First-principles data

formula	space group	method	theoretical Eg^dir [eV]
tetragonal VNa₂RbO₄	I4̄2m	LDA+U	4.119